SrAg2SiS4 in I-42m; r2SCAN meta-GGA; net spin moment 0.00 Bohr magnetons per atom
orthorhombic MnSc$_{2}$O$_{4}$ in #74; r2SCAN meta-GGA; density 4.05 g/cm3; ΔE vs. competing phases 88 meV per atom; atomisation energy per atom 6.45 eV atom⁻¹
Ca2SnO4 in Pbam, Ag on Ca's site; the study of a defect (r2SCAN, against HSE06's band edges); ΔH$_{f}$ of the defect at E$_{F}$ = E$_{VBM}$ + E$_{g}$/2 in its most favorable growth limit 1.26 eV
tetragonal LaFeB in #129; r2SCAN meta-GGA; net spin moment 0.00 Bohr magnetons per atom